DFT results

## monoclinic Ca₂N₄NpSc (#10)
r²SCAN results
hole eff. mass (b direction): 0.61 mₑ
mh* (17° from c*): 7.7 mₑ
effective mass of holes at 17° to the a-axis: 25 mₑ